Calculated properties

We ran r2SCAN+rVV10 on the etch step (*Si)GeH2Cl + H2O(g) → *SiH + GeH2Cl(OH)(g) (H2O breaking the last Ge-Si back bond) on H/Si(111) at a coverage of one H on every top-layer Si atom (1.15 nm² cell) (remark: its k-points omit Γ, so the gap may be too wide) and found that its lowest unoccupied level of the slab (after the step, with any gaseous product gone, relative to vacuum) is -3.62 eV. When the reaction O-H* + O-AlMe2* → (O)2AlMe* + CH4 (later ligand exchange; following O-H* + AlMe3 → O-AlMe2* + CH4; the grafted Al is bonded to one O and one OH of the surface) on (1̄11) surface of monoclinic HfO₂, hydroxylated with 2.3 terminal and 2.3 bridging OH per nm² (1.31 nm² cell) is calculated with HSE06-D3(BJ)//r2SCAN+rVV10, the lowest unoccupied level of the slab (after the step, with any gaseous product gone, relative to vacuum) is -2.02 eV. We ran HSE06-D3(BJ)//r2SCAN+rVV10 on the etch step (*O)3Si(OCH3) + H2O(g) → (*O)3Si(OH) + CH3OH(g) (H2O replacing OCH3) on α-cristobalite SiO₂(101) with a surface OCH₃ density of 4.9 nm⁻² (1.63 nm² cell) and found that its lowest unoccupied level of the slab (after the step, with any gaseous product gone, relative to vacuum) is -0.68 eV. We ran HSE06-D3(BJ)//r2SCAN+rVV10 on the reaction H* + H* → H2(g) (recombinative desorption) at neighbouring atoms of two dimers in one row (Si-H and Si-H) on H-covered Si0.25Ge0.75(001)-2×1, strained to the lattice of Si (−3.0%) (2.36 nm² cell) (remark: its k-points omit Γ, so the gap may be too wide; one random arrangement of the alloy) and found that its lowest unoccupied level of the slab (after the step, with any gaseous product gone, relative to vacuum) is -3.72 eV. When the etch step (*Ge)SiCl3 + H2O(g) → *GeH + SiCl3(OH)(g) (H2O breaking the last Si-Ge back bond) on H/Ge(111) at a coverage of one H on every top-layer Ge atom (1.25 nm² cell) is calculated with r2SCAN+rVV10 (remark: its k-points omit Γ, so the gap may be too wide), the lowest unoccupied level of the slab (after the step, with any gaseous product gone, relative to vacuum) is -3.20 eV. We ran r2SCAN+rVV10 on the reaction H* + H* → H2(g) (recombinative desorption) at two top atoms that face each other across a trough (Ga-H and P-H) on otherwise bare GaP(110) surface (1.25 nm² cell) (remark: its k-points omit Γ, so the gap may be too wide) and found that its lowest unoccupied level of the slab (after the step, with any gaseous product gone, relative to vacuum) is -3.93 eV. We ran r2SCAN+rVV10 on the reaction F* + H* → HF(g) (recombinative desorption) at the two atoms of one dimer (Ge-F and Ge-H) on otherwise saturated Cl/Si(001)-(2×1) surface (2.36 nm² cell) (remark: its k-points omit Γ, so the gap may be too wide) and found that its lowest unoccupied level of the slab (after the step, with any gaseous product gone, relative to vacuum) is -4.98 eV. We ran HSE06-D3(BJ)//r2SCAN+rVV10 on the etch step (*N)SiCl3 + HF(g) → *NH + SiCl3F(g) (HF breaking the last Si-N back bond; once the site has reacted with 2 HCl) on Cl/NH-terminated β-Si₃N₄(0001) (6.0 Cl/nm², 6.0 NH/nm²) (1.50 nm² cell) (remark: includes the strain of a crowded layer; one edge is a state of the slab's back) and found that its lowest unoccupied level of the slab (after the step, with any gaseous product gone, relative to vacuum) is -1.90 eV.